Simulation summary

| Crystal | Space group | Theory | Result |
|---|---|---|---|
| trigonal P1 Si6 V10 | P-31m | r2SCAN | states at the Fermi level 0.63 per eV per atom |
| Ca2ScIr7P3 | Cm | r2SCAN | field gradient Vzz (Sc) -0.50 ×10²¹ V/m²; field gradient's asymmetry (Sc) 0.95; quadrupole coupling size (Sc) 2.64 MHz; highest NQR line (Sc) 0.510 MHz |